Computed values

crystal & system & functional & remark & log10 of the uptake selectivity for W(110) over SiO$_2$ (ratio of rates) at 150 °C & log10 of the uptake selectivity for W(110) over SiO$_2$ (ratio of rates) at 250 °C \\
\hline
pristine W(110) compared to a-SiO$_2$ with a surface OH density of 4.1 per nm² & initial uptake of trimethylaluminium after the inhibitor acetic acid (100 Pa; a layer with a one-molecule gap in each cell wherever it stays), p$_{precursor}$ = 10 Pa & transition-state theory on r²SCAN+rVV10 (no better than guessing on published processes) & this method missed its lab check on sticking probabilities; first steps on ideal surfaces, not a film's selectivity; one patch of a glass that a learned potential made; the slab has a lower form; this approach missed its lab check on selectivity; uptake on SiO2 may be too low; uptake on W(110) is rough & -8.7 & -7.3 \\